Computed values

- GaP (110) grown on GdAlO3 (001): r2SCAN+rVV10 work of separation 1.63 J/m², shortest distance across 1.97 Å, interface dipole 1.25 eV
- BaO (100) grown on LaScO3 (001): r2SCAN+rVV10 work of separation 0.758 J/m², shortest distance across 2.36 Å, interface dipole -1.54 eV